* VMnSe2 (P-4m2): PBEsol+DMFT largest persistent d-electron local moment in the paramagnet 1.779 μ_B, largest instantaneous d-shell magnetic moment 2.635 μ_B, mass enhancement m*/m 3.912
* cubic FeGaSi (F-43m, no. 216): RPA@PBEsol (remark: doubtful: it includes the strain energy of another functional's geometry) ΔEf 0.0 eV atom⁻¹
* PbCd3Se3Te (Pmm2), -3% biaxial strain in the (010) plane: MACE-MPA-0+D3(BJ) (machine-learned potential) V/N 32 Å^3/atom
* tetragonal Au2TiAl (P4/mmm, no. 123): optB88-vdW (remark: doubtful: it includes the strain energy of another functional's geometry) ΔEf -0.4 eV atom⁻¹